Vanadium (V, which isn't a vacancy) on Al's site in InAlP2 [P-4m2] was studied in HSE, where its distance from the V atom to its nearest neighbour, P (charge 0) equals 2.41 Å, its displacement of the V atom from the lattice site (charge 0) equals 0.01 Å, its distance from the V atom to its nearest neighbour, P (charge -1) equals 2.45 Å and its displacement of the V atom from the lattice site (charge -1) equals 0.14 Å.

A vanadium dopant on an Al site in Ga3AlP4 [P-43m] (ordered alloy) was studied in DD-RSH-CAM, where its distance from the V atom to its nearest neighbour, P (charge 0) equals 2.40 Å, its displacement of the V atom from the lattice site (charge 0) equals 0.01 Å, its distance from the V atom to its nearest neighbour, P (charge -1) equals 2.43 Å and its displacement of the V atom from the lattice site (charge -1) equals 0.15 Å.